Computed values

LaPt2Ge2 in I4/mmm (at 8 GPa) was studied in r²SCAN, where its density of states within about 0.2 eV of the Fermi level equals 0.564 states/eV per atom.
Within LDA, Co in Im-3m (remark: doubtful: the cell is unstable against strain in DFT) is found to have an elastic constant C11 of 201.7 GPa, an elastic constant C12 of 288.6 GPa and an elastic constant C44 of 162.3 GPa.
LiSr3TaO6 in R-3c was studied in GGA-PBE, where its volume equals 14.5 Å³ per atom.
MoSiC2 in P-4m2 (+2% biaxial strain in the (001) plane) was studied in WC, where its density of states within about 0.2 eV of the Fermi level equals 0.670 states/eV per atom and its mean Fermi velocity equals 3.890 10⁵ m/s.